First-principles data

* ZrTiSi₄ (Amm2), Vac_Si⁰ (site 4 of 4), 30 atoms per supercell, pure elements as reference: DFT-LDA (remark: doubtful: it includes the strain energy of another functional's geometry) defect formation energy 1.87 eV